First-principles data

optB88-vdW//rev-vdW-DF2 gives CH3NCH adsorbed on Ni/Si-terminated NiSi(010) (axes b < a < c) (remark: the same calculation in rev-vdW-DF2 missed its lab check) a formation energy (against CH4(g), NH3(g) and H2(g)) of 1.28 eV.

r²SCAN-D4//ωB97X-D3(BJ) gives the electron-induced cleavage of a free BH2(AsH3) molecule into neutral BH2, the AsH3⁺ fragment ion and 2 outgoing electrons (remark: not checked against measurements; the neutral has a lower form) a thermochemical threshold energy at 0 K of 10.94 eV.

transition-state theory on optB88-vdW//r²SCAN+rVV10 gives tetrakis(tert-butoxo)hafnium adsorbed on Cu native-oxide surrogate, Cu2O(100) with 5.6 bridging OH per square nanometer (1.43 nm² supercell) (remark: not checked against measurements; crowded by its periodic images; includes a rearrangement of the surface) a Arrhenius activation energy of molecular desorption (250 °C) of 1.39 eV, a log10 of the rate constant of molecular desorption in s⁻¹ (150 °C) of 6.6, a log10 of the rate constant of molecular desorption in s⁻¹ (250 °C) of 9.8 and a log10 of the rate constant of molecular desorption in s⁻¹ (350 °C) of 11.9.

ωB97M-V//ωB97X-D3(BJ) predicts that gaseous Ge(OH) (name: hydroxogermanium) has a Ge 4p share of the extra electron's orbital in the relaxed anion of 90 %, a O 2p share of the extra electron's orbital in the relaxed anion of 8 % and a root-mean-square radius of the extra electron's orbital in the relaxed anion of 2.1 Å.

DFT-PBEsol gives P42/nmc-phase ZrO2 whose cation sites are 18.8% Cr and whose O sites are 4.69% vacant, the vacancies compensating the dopant (0 GPa, Zr26Cr6O61 quasirandom supercell, single configuration) (remark: not checked against measurements; the tetragonal cell is distorted, and is tetragonal only on average) a mean optical permittivity of 5.97.

DFT (r2SCAN) predicts that B on Si's site next to S on O's site in alpha-quartz SiO2 in P3221 (charge -1, C1 symmetry, local vibrational mode: the highest of 2, in a phonon gap) has an angle of the motion from the c axis (for the defect's B) of 29 degrees.

LAK on r²SCAN geometries predicts that an O atom (bonded to 3 In and 1 Zn at 1.99 to 2.35 Å) in amorphous In-Zn oxide (In:Zn = 1:2) (defect-free, quenched sample 2) (remark: such values missed their lab check; a learned potential made the glass) has a quadrupole coupling C_Q of ¹⁷O of 2.08 MHz.

DFT (r2SCAN) gives one additional N atom incorporated in an amorphous Ta2N matrix (averaged over supercells, no ZPE correction) (remark: not checked against measurements; a learned potential made the glass) a solution energy at the most stable site (per atom, from N2 gas) of -2.45 eV.